According to transition-state theory on r²SCAN+rVV10, the reaction [C4H9S]* + AlMe2(OiPr) → Me* + [C4H9S]AlMe(OiPr) (AlMe2(OiPr) = isopropoxodimethylaluminium) at a full inhibitor layer of butanethiol (bound by BuSH → C4H9S* + ½ H2; 5.7 per nm²) on bare Ru(0001) surface (1.57 nm² cell, gas at 10 Pa) (remark: not checked against measurements; from a constrained structure, not a true saddle; with estimated vibrations) has an Arrhenius activation energy of the reaction from the adsorbed state at 250 °C of 2.06 eV, a lg(A/s⁻¹) for the forward reaction of the adsorbed reactant, T = 250 °C of 11.0, a lg(k/s⁻¹) for the reaction starting from the adsorbed state, 250 °C of -8.9 and a log10 of the reactive sticking coefficient at 250 °C of -23.2.